DFT results

At the DFT (r2SCAN) level, a cadmium dopant on a zinc site in monoclinic Mg-Zn compound Mg3Zn2 (space group No. 12) (sublattice concentration 1/12) shows an energy of substitution of 0.1 eV.